Within r²SCAN+rVV10, perovskite-phase CaTiO3 with Ba occupying 1 of the Ca sites and Zr occupying 1 of the Ti sites in 8 formula units (single quasirandom atomic arrangement, relaxed to σ_ij = 0) (remark: not checked against measurements; the perovskite cell's tilts and polarity may come from its cation order) is found to have an energy relative to 0.875 perovskite CaTiO3 + 0.125 perovskite BaZrO3 of 147.2 meV per formula unit.